First-principles data

We ran ωB97M(2)//PBE0-D3(BJ) on the gas-phase reaction Ta(NEt)(OiPr)3 → Ta(NEt)H(OiPr)2 + Me2CO (remark: not checked against measurements; the saddle lies below the separated products) and found that its one-step activation enthalpy at 298 K is 184.1 kJ mol⁻¹.
When a C atom (in CF2; bonded to 2 F, and to 2 Si of the surface) of reacted CF3 (split into CF2 (on Si) and F (on Si)) on clean NiSi(010) (Pnma setting, b the shortest axis) (surface coverage 0.89 nm⁻²) is calculated with PBEsol ΔSCF on r²SCAN+rVV10 geometries (remark: its lab check passed, but had no case like this; the thin slab distorts; the surface is metastable, as it has a lower form; other products may be lower), the C 1s binding energy (referenced to the Fermi level, calibrated to one measured line) is 287.01 eV.
When the reaction WF6 → WF5* + F* (dissociative adsorption) on Mo(110), with half a layer of O in threefold hollows (2×1) (1.12 nm² cell) is calculated with r²SCAN+rVV10, the zero-point energy correction to the adsorption energy before reaction is 0.03 eV.
When the reaction Ta(N(CH3)2)4N* → Ta(N(CH3)2)4* + N* on N-terminated ε-TaN(10-11) is calculated with optB88-vdW//rev-vdW-DF2 (remark: the same calculation in rev-vdW-DF2 missed its lab check; the saddle has no imaginary mode on a rigid slab; the barrier may be too low, as DFT didn't follow the whole path), the intrinsic activation energy of the surface step, from the adsorbed reactant is 1.37 eV.
We ran binary-encounter-Bethe (BEB) theory on Hartree-Fock orbitals with an ωB97M-V threshold on gaseous SiClBr (name: bromochlorosilylene) (remark: not checked against measurements) and found that its total electron ionization cross section at 70 eV is 10.2 Å², its total electron ionization cross section at 100 eV is 9.55 Å², its total electron ionization cross section at 200 eV is 7.13 Å², its total electron ionization cross section at 500 eV is 3.98 Å² and its total electron ionization cross section at 1000 eV is 2.36 Å².
We ran GGA-PBEsol on an isolated Cu adatom on Cu(100) with 0.25 ML of Ga substituted into the surface layer (remark: the same calculation in r2SCAN+rVV10 missed its lab check on metal adatoms; the added element's arrangement is assumed) and found that its E_ad, free-atom reference (negative for exothermic adsorption) is -3.308 eV.
We ran PBE0-D3(BJ) on the gas-phase reaction MoO2Br2 + SiH4 → MoO2HBr + SiH3Br (remark: not checked against measurements) and found that its heat of reaction at 298 K (ΔH, negative if exothermic) is 57.1 kJ mol⁻¹ and its reaction entropy at 298 K and 1 bar is 25 J/(mol K).
When the gas-phase ligand exchange SiCl(CH3)3 + AlH3 → SiHCl(CH3)2 + AlH2(CH3) is calculated with transition-state theory with Eckart tunneling on PW6B95-D3(BJ)//ωB97X-D3(BJ) (remark: not checked against measurements), the log10 of the high-pressure-limit rate constant (cm³ molecule⁻¹ s⁻¹) at 100 °C is -25.8, the log10 of the high-pressure-limit rate constant (cm³ molecule⁻¹ s⁻¹) at 200 °C is -23.3, the log10 of the high-pressure-limit rate constant (cm³ molecule⁻¹ s⁻¹) at 300 °C is -21.6 and the log10 of the high-pressure-limit rate constant (cm³ molecule⁻¹ s⁻¹) at 400 °C is -20.5.
When N_C–Si_C in diamond (C) (most stable geometry for each charge state) is calculated with HSE, the (0/-1) charge transition level above the VBM at -1.5% hydrostatic volume change is 4.200 eV, the (0/-1) charge transition level above the VBM at +1.5% hydrostatic volume change is 4.178 eV, the E_v-referenced 0/-1 charge-state transition energy at -2% biaxial strain in the (001) plane, most favourable orientation is 3.693 eV, the E_v-referenced 0/-1 charge-state transition energy at +2% biaxial strain in the (001) plane, most favourable orientation is 3.752 eV, the thermodynamic transition level (0/-1) relative to the valence band maximum, uniaxial stress along [110] giving -1% strain, energetically preferred orientation is 4.016 eV and the thermodynamic transition level (0/-1) relative to the valence band maximum, uniaxial stress along [110] giving +1% strain, energetically preferred orientation is 4.039 eV.
When a free-standing (010) slab of polar orthorhombic (Pca21) Hf0.5Zr0.5O2 with 4 cation layers (polar axis c, Hf and Zr in alternate planes, in-plane lattice relaxed, with areas as cut, bare) is calculated with r²SCAN+rVV10 (remark: not checked against measurements), the mean d(M–O_2c) at the surface is 1.98 Å, the average Bader charge of 2-fold coordinated surface O is -1.22 e, the mean d(M–O_4c) at the surface is 2.22 Å and the average Bader charge of 4-fold coordinated surface O is -1.37 e.
We ran r²SCAN+rVV10 on scandium-doped wurtzite GaN (8.33% of cation sites) (film orientation (0001), biaxial strain 0%, one Ga44Sc4N48 SQS, switching path: uniform, via layered hexagonal) (remark: this method missed its lab check; real films switch at far lower fields) and found that its intrinsic coercive field from max. dE/dP along the path, forward switching is 41.2 MV/cm and its intrinsic coercive field from max. dE/dP along the path, backward switching is 41.2 MV/cm.
We ran a collision-limit estimate on r²SCAN-D4//PBE0-D3(BJ) on the gas-phase reaction ZnH(NMe2) → ZnH + NMe2 (remark: not checked against measurements) and found that its upper-bound log10 k(p→∞) at 200 °C, with k in s⁻¹ is -11.6, its upper-bound log10 k(p→∞) at 300 °C, with k in s⁻¹ is -6.5 and its upper-bound log10 k(p→∞) at 400 °C, with k in s⁻¹ is -2.9.
We ran HSE06 on r²SCAN geometries on an H atom (of a hydroxyl; nearest O at 1.008 and 1.61 Å; its O has In at 2.08 Å (which has 5 O), In at 2.12 Å (5 O)) at interstitial H (charge -1; as a hydroxyl; nearest metals In at 2.6 Å, In at 2.6 Å, In at 2.8 Å, In at 2.9 Å and In at 3.0 Å) in amorphous phase of In-Ga-Zn-O with 10:1:1 cation stoichiometry (remark: such values missed their lab check, which had only other elements; a learned potential made the glass; it may ionize in a larger cell; metals trap two of the electrons, and in HSE06 such forms are almost never as stable as charge +1; includes a lasting rearrangement of the glass) and found that its ²H quadrupole coupling constant C_Q is 0.173 MHz and its electric field gradient asymmetry parameter is 0.09.
When off-center H_Ta in Ta (Im-3m, cubic) is calculated with PBEsol + defect scattering theory, the residual resistivity per atomic percent in the dilute limit is 5.44 μΩ cm per at.%.
We ran r²SCAN-D4//ωB97X-D3(BJ) on the gas-phase dissociative electron attachment e⁻ + CuCp → Cu⁻ + Cp (remark: not checked against measurements) and found that its minimum energy thermochemically required for the reaction at 0 K is 0.97 eV.
We ran DD-PBE0 on r²SCAN+rVV10 geometries on perovskite SrTiO3:Zr (1 Zr_Ti per 4 f.u.) ((110) epitaxial film at a biaxial misfit strain of +2%, P1 phase) (remark: not checked against measurements; for one orientation of the dopants) and found that its calculated energy gap is 4.07 eV.
We ran LAK on r²SCAN geometries on an O atom (bonded to 1 In, 1 Ga and 2 Zn at 1.97 to 2.12 Å) in InGaZnO4 in the amorphous state (quenched sample no. 7, free of defects) (remark: such values missed their lab check; a learned potential made the glass) and found that its C_Q(¹⁷O) is 2.95 MHz.
When the reaction CCHCH2CHCCH2CH2CHO* + O* → CCHCH2CHCCH2CH2CO* + OH* on Ir(111) is calculated with RPBE//rev-vdW-DF2, the activation barrier from reactants adsorbed at infinite separation is 0.64 eV.
We ran GGA-PBEsol on the band of the C-C stretch of CH bonded to two C and Hf (2 modes per cell) at the reacting site after the step Si-H* + HfCp(NMe2)3 → Si-Hf(C5H5)(NMe2)2* + HNMe2 on Si(100)-(2×1):H with one H bonded to each Si of every dimer (cell area 1.2 nm²) (remark: the product may have lower forms) and found that its bond length averaged over the stretching bonds is 1.419 Å.
We ran harmonic transition-state theory on rev-vdW-DF2 on Ru(10-15): SiHSiH* → 2 SiH* (remark: this method missed its lab check on barriers; an adsorbate has partly split) and found that its log10 k_fwd (s⁻¹) at 200 °C is 4.3, its log10 k_fwd (s⁻¹) at 300 °C is 5.8 and its log10 k_fwd (s⁻¹) at 400 °C is 6.9.
We ran ωB97M-V//ωB97X-D3(BJ) on the gas-phase dissociative ionization e⁻ + SiH2=NH → SiH2N + H⁺ + 2 e⁻ (parent molecule: silanimine) (remark: not checked against measurements) and found that its minimum energy thermochemically required for the reaction at 0 K is 18.08 eV.
We ran ωB97M-V//ωB97X-D3(BJ) on the gas-phase dissociative electron attachment e⁻ + Ru(allyl)Br → Ru(allyl) + Br⁻ (remark: not checked against measurements) and found that its minimum energy thermochemically required for the reaction at 0 K is 0.26 eV.
When LaPdCd2 (Cmcm) (r2SCAN structure, axes a < c < b) is calculated with LAK + Boltzmann transport with a constant mean free path (remark: not checked against measurements), the orbital MR (B ⊥ I, Bλ = 100 T nm, three-axis average) is 2.6 %, the orbital MR (B ⊥ I, Bλ = 1000 T nm, three-axis average) is 68 %, the three-axis-averaged longitudinal orbital magnetoresistance at Bλ = 100 T·nm is 1.2 % and the three-axis-averaged longitudinal orbital magnetoresistance at Bλ = 1000 T·nm is 23 %.
We ran r²SCAN-D4//PBE0-D3(BJ) on the gas-phase reaction GaCl2(NHMe) → GaCl2 + NHMe (remark: not checked against measurements) and found that its bond dissociation enthalpy at 298 K is 308.1 kJ mol⁻¹.